First-principles data

wurtzite boron phosphide was studied in PBE+D3(BJ), where its conduction-band effective mass equals 0.35 m_e. When BP (zincblende, F-43m) is measured, the electron mass is 0.67 m_e (300 K).

rock-salt indium monoselenide [Fm-3m, cubic] was studied in PW91, where its theoretical band gap equals 0.00 eV. When InSe (γ, R3m) is measured, the band gap is 1.25 eV (single crystal, 298 K, PL peak energy, exfoliated multilayer flake about 20 nm thick, photoluminescence).